First-principles data

PET-MAD-S 1.6 (machine-learned potential) gives In2Ga2AlP5 (R3m) an atomic volume of 22.4 Å³/atom.

DFT-r2SCAN gives Sc2PBi (No. 194) (+1.5% biaxial strain parallel to (11-20)) an atomic volume of 22.9 Å³/atom.

DFT-r2SCAN gives NaLiV2S4 (P-3m1) an atomic volume of 15.4 Å³/atom.

DFT-HSE06 gives CaNi4O8 (No. 166) an atomic volume of 11.9 Å³/atom.

vdW-DF3-opt1 predicts that HfZrRu2Sb2 (P-4m2) (+1.2% uniaxial strain along [110]) has an atomic volume of 20.7 Å³/atom.

DFT-HSE06 gives AlIn2P3 (No. 182) an atomic volume of 19.3 Å³/atom.

DFT-PBEsol predicts that CoPtSi4 (No. 123) (at p = 12 GPa) has an atomic volume of 13.3 Å³/atom.

SCAN predicts that Ga4P2AsSb (No. 25) has an atomic volume of 22.7 Å³/atom.

MS1 gives Ta4W3 (No. 191) an atomic volume of 17.4 Å³/atom.

rVV10 predicts that ordered In0.75Ga0.25Se (No. 160) (uniaxial strain ε = -0.8% along [11-20]) has an atomic volume of 29.3 Å³/atom.

DFT-PBEsol gives V2MoSi (P42/mmc) an atomic volume of 13.2 Å³/atom.

DFT-PBEsol gives In2AlP2N (Cm) an atomic volume of 19.8 Å³/atom.

HSEsol gives ordered Mg0.5Hg0.5O (No. 166) (at p = 16 GPa) an atomic volume of 11.6 Å³/atom.

MS-B86bl gives Sr2PdLiN (No. 123) an atomic volume of 22.3 Å³/atom.

DFT-r2SCAN predicts that Ga4B2As3Sb3 (No. 156) (+1% biaxial strain parallel to (0001)) has an atomic volume of 23.0 Å³/atom.

DFT-PBEsol gives scandium orthotantalate (ScTaO4) (No. 30) an atomic volume of 11.5 Å³/atom.

DFT-r2SCAN predicts that BAl4Sb5 (I-4) has an atomic volume of 26.9 Å³/atom.

DFT-r2SCAN predicts that Hg4S2SeTe (No. 121) has an atomic volume of 29.1 Å³/atom.

PET-OMat-S (machine-learned potential) predicts that Y6In2GaP3 (No. 12) has an atomic volume of 25.7 Å³/atom.

DFT (LDA) gives Ga3In2P4Sb (Cm) an atomic volume of 23.1 Å³/atom.

BLYP predicts that CsYS2 (No. 166) has an atomic volume of 31.0 Å³/atom.

DFT-PBEsol gives MoRuSi (I4mm) an atomic volume of 13.3 Å³/atom.

MACE-MPA-0 (machine-learned potential) gives ordered InAs0.25Sb0.75 (No. 160) an atomic volume of 34.5 Å³/atom.

optB88-vdW predicts that Sc6RhP2 (No. 189) has an atomic volume of 19.2 Å³/atom.